NbSi2 in P6222, P at a vacancy trap on the Nb sublattice, P with 4 Nb and 9 Si neighbors, host Si shifted to off-lattice positions by r2SCAN meta-GGA (remark: not checked against measurements) => interstitial P–vacancy binding energy without zero-point correction (positive = attractive) 2.30 eV, ZPE-corrected binding energy of interstitial phosphorus to the vacancy (positive for attraction) 2.32 eV